Calculated properties

Formula; Symmetry; Case; Method; Remark; Average electron effective mass [m_e]; experiment
orthorhombic GeTi₂O₆; No. 21; on the lattice of GeHf2O6; PBE; -; 1.37; -
hexagonal perovskite CsMgCl₃; -; +1.5% uniaxial strain along [0001]; PBEsol; -; 0.38; -
WMoSeSTe2; P3m1; +1.6% uniaxial strain along [11-20]; LDA; doubtful; 0.88; -
monoclinic BiCl; No. 12; -; r2SCAN+D3(BJ); -; 0.21; -
trigonal W₃MoS₂Se₆; No. 156; +0.8% biaxial strain in the (0001) plane; GLLB-SC; -; 0.69; -
rhombohedral Sc₄InN₅; No. 166; -1% biaxial strain in the (0001) plane; WC; -; 0.35; -
bronze-phase TiO₂; -; +1.5% biaxial strain in the (100) plane, other dimensions held; PBEsol; -; 2.02; unstrained TiO2 (anatase, I41/amd): electron mass = 1 m_e (approximate)
orthorhombic In₂ClI; No. 38; -; rVV10; -; 0.26; -